DFT results

When Mo(110) on La2SiO5(−101) (X1 oxyorthosilicate structure) is calculated with r²SCAN+rVV10 with HSE06 band edges, the φ_Bn is 2.17 eV.